First-principles data

| crystal | system | theory | displacement of H along the outward surface normal after 2.13 fs [Å] | displacement of H along the outward surface normal after 4.93 fs [Å] | displacement of H along the outward surface normal after 9.1 fs [Å] | displacement of H along the outward surface normal after 15.04 fs [Å] |
|---|---|---|---|---|---|---|
| initially bare Si(100), with buckled dimers (p(2×2)), then modified (added H: 8.5 per nm²) | recoil ejection of H from the surface, kick along the outward normal to the H atom, which has 1 H-Si bond to the surface and is outermost, 1.18 nm² cell at 0 K, one trajectory after a recoil of 3.702 eV | r2SCAN molecular dynamics | 0.53 | 1.05 | 1.56 | 2.06 |